DFT results

Compound  Space group  System  Method  Remark  Result
low-cristobalite SiO$_{2}$ (101) facet terminated by single silanols at 4.9/nm²  -  O atom (in C2H4O; bonded to C, and to Si of the surface) of reacted MeCHO (turned into C2H5O2 (with OH from the slab, on Si)), coverage 0.61 per nm²  HSE06 ΔSCF on r²SCAN+rVV10 geometries  not checked against measurements; other products may be lower  core-level O 1s binding-energy shift (relative to O bonded to C in gaseous MeCHO) -0.60 eV
InGaZnO$_{4}$ in a low-density amorphous state at 5.53 g/cm³  -  O atom (bonded to 1 In and 2 Ga; 1.66 Å from the defect) at interstitial H (charge -1; as a hydroxyl; nearest metals Zn at 2.4 Å, Ga at 2.4 Å, Ga at 2.5 Å, Ga at 2.6 Å and In at 2.7 Å)  HSE06 on r²SCAN geometries  such values missed their lab check; a learned potential made the glass; metals trap two of the electrons, and in HSE06 such forms are almost never as stable as charge +1; includes a lasting rearrangement of the glass  C_Q(¹⁷O) 5.19 MHz
m-hafnium oxide  -  Co interstitial defect, charge 0, spin 1/2, about C1 symmetry, nucleus: Co with 4 O at 1.92 to 2.16 Å and 5 Hf at 2.60 to 2.75 Å, part of the defect and with the most spin  r²SCAN on HSE06 geometries  transition-metal guests' couplings missed their lab check; the orbital term is left out, and may be large; in a test radical the isotropic part was over 25% off the all-electron value  ⁵⁹Co isotropic hyperfine parameter a -240 MHz; anisotropic ⁵⁹Co hyperfine parameter b (A∥ = a + 2b) 97.1 MHz
tetragonal molybdenum arsenide Mo$_{5}$As$_{4}$  I4/m, No. 87  r2SCAN structure  r²SCAN+SOC  -  ballistic conductance per unit area across the (001) plane 0.605 ×10¹⁵ S/m²; ballistic conductance per unit area across the (100) plane 0.253 ×10¹⁵ S/m²; ballistic conductance per unit area across the (110) plane 0.252 ×10¹⁵ S/m²; ballistic conductance per unit area across the (101) plane 0.582 ×10¹⁵ S/m²; ballistic conductance per unit area across the (111) plane 0.561 ×10¹⁵ S/m²
the aqueous cleavage of the Si-O bond of SiF3-OGe(OH)3 (a cluster model of SiGe's oxide) by water  -  3 further explicit waters, in pure water, associative path  ωB97M-V/SMD//B3LYP-D4  this method missed its lab check  electronic energy of INT3 (adduct) relative to the separated reactants -50.2 kJ/mol; E$_{el}$(TS4, Si–O cleavage) − E$_{el}$(separated reactants) -36.7 kJ/mol; E$_{elec}$(PC) rel. to isolated reactants -56.6 kJ/mol
silicon nitride wet-etch step in which aqueous H$_{3}$O⁺ breaks the Si-N bond of the model cluster Si(NH$_{2}$)$_{2}$(OH)-N(SiH$_{3}$)$_{2}$ by acid hydrolysis  -  3 further explicit waters, etchant at 1 mol/L, an alternative to the lowest path found, associative path  ωB97M-V/SMD//B3LYP-D4  this method missed its lab check; ωB97M-V's Si-N barriers are far below those from measured etch rates  free energy of activation ΔG$_{act}$ (25 °C, max. rise from reactants or any prior minimum) 83.1 kJ/mol
amorphous Ga-Zn mixed oxide with a molar Ga-to-Zn ratio of 1:2  -  Zn atom (neighbours O at 1.90, 1.94 and 1.96 Å; nearest metal Ga at 2.97 Å; 3.85 Å from the defect) at an O vacancy (charge +1; the missing O was bonded to 1 Ga and 3 Zn; nearest metals Ga at 2.0 Å, Zn at 2.1 Å, Zn at 2.3 Å, Zn at 2.4 Å and Zn at 3.5 Å)  r2SCAN  a learned potential made the glass; this form is never the stable one in HSE06  s-like net spin within the atom's PAW radius 0.004 electrons; p-orbital spin population in the atom's PAW sphere 0.002 electrons; d-projected spin population within the atomic PAW sphere 0.000 electrons
4H-silicon carbide  P6$_{3}$mc, No. 186  Ti atom occupying a Si lattice site adjacent to a missing C atom, 4H polytype, charge +1, spin 1/2, on the hexagonal site of C and the quasi-cubic site of Si, about Cs symmetry, nucleus: Ti with 3 C at 2.00 to 2.13 Å, part of the defect and with the most spin  HSE06  transition-metal guests' couplings missed their lab check; much of the isotropic part may be the PAW potential's error; the orbital term is left out, and may be large  smallest-magnitude principal value of the ⁴⁷Ti hyperfine tensor 2.75 MHz; ⁴⁷Ti principal hyperfine coupling constant (intermediate in magnitude) -3.80 MHz; principal value of A(⁴⁷Ti) with the largest magnitude 20.4 MHz; core spin-polarisation contribution to the ⁴⁷Ti Fermi contact term 21.3 MHz
cubic gallium arsenide (GaAs)  F$\bar{4}$3m, No. 216  vacancy-type Frank partial dislocation, Burgers vector 1/3⟨111⟩, line along ⟨110⟩, fault plane (111), lowest core structure found, dipole array with cores 18 Å apart  r2SCAN  not checked against measurements; a split core, whose energy depends on the cell  dislocation core energy per unit length (core radius r$_{c}$ = b), average of the As and Ga cores 0.638 eV/Å; total energy per unit length of dislocation line, E$_{core}$ + E$_{el}$ + E$_{SF}$, As/Ga core average 0.882 eV/Å
single P-for-Ni substitution 3.3 Å under the mixed Ni–Si termination of NiSi(010)  -  axes b < a < c  BEEF-vdW on rescaled rev-vdW-DF2 geometries  the same calculation in rev-vdW-DF2 missed its lab check on pure metals  substitution energy of P for Ni (P referenced to gas-phase PH$_{3}$ minus 3/2 H$_{2}$, Ni to ferromagnetic bulk Ni) 2.56 eV; energy of segregation from the corresponding site 5.0 Å deep to this site (negative if favorable) -0.15 eV
HfI$_{4}$ adsorbed on the clean C54 TiSi$_{2}$(001) surface  -  coverage 0.64 per nm², intact  optB88-vdW  the thin slab distorts; the surface is metastable, as it has a lower form  shortest bond length between an Hf atom of the adsorbate and an Si atom of the surface 2.60 Å
loss of one F atom from adsorbed SiF$_{3}$N(CH$_{3}$)$_{2}$ to the surface, forming SiF$_{2}$N(CH$_{3}$)$_{2}$* and F*, on Si-terminated WSi$_{2}$(112) in the tetragonal phase  -  -  harmonic transition-state theory on rev-vdW-DF2  this method missed its lab check on barriers; the saddle has no imaginary mode on a rigid slab  log10 of the rate constant of the forward reaction in s⁻¹ at 200 °C 6.8; log10 of the rate constant of the forward reaction in s⁻¹ at 300 °C 7.6; log10 of the rate constant of the forward reaction in s⁻¹ at 400 °C 8.3; lg(k$_{rev}$/s⁻¹) at 300 °C, site-normalised, unit coverages -2.2; common logarithm of the reaction probability per molecule striking the surface from the gas at 300 °C -3.6
bare Cu(111) slab  -  O atom (bonded to C, and to Cu of the surface) of intact adsorbed benzaldehyde, coverage 1.14 per nm²  r²SCAN on r²SCAN+rVV10 geometries  -  ground-state Bader charge of O -1.18 e; Bader charge of O with the core hole (hole charge included) -0.76 e; adsorbate Bader electron gain in the core-hole state (overstates charge transfer) 0.84
H$_{2}$S/monoclinic ZrO$_{2}$($\bar{1}$11) adsorption system, bare surface  -  coverage 0.75 per nm², intact  HSE06-D3//r²SCAN+rVV10  not checked against measurements; at best metastable, as a reacted form is lower in r2SCAN+rVV10  adsorption energy, negative when adsorption is favourable -0.89 eV
tetragonal-phase HfO$_{2}$ (P42/nmc) with substitutional nitrogen on 3.12% of the anion sublattice and 1.56% of oxygen sites left empty as compensating vacancies  -  clamped to the polar phase's (111) plane at -2% biaxial strain, in its own lowest orientation, Hf32O61N2 cell  r2SCAN  not checked against measurements; the tetragonal cell is distorted, and is tetragonal only on average  calculated E$_{g}$ (counting any defect levels) 4.24 eV
AlClI$_{2}$ adsorbed on the (110) facet of Al$_{3}$Ta with Al as the terminating layer  -  -  optB88-vdW//rev-vdW-DF2  the same calculation in rev-vdW-DF2 missed its lab check  surface binding energy of the adsorbate, E$_{b}$ (negative if bound) -2.53 eV; energy of formation from Al(s), HCl(g), HI(g) and H$_{2}$(g) -5.58 eV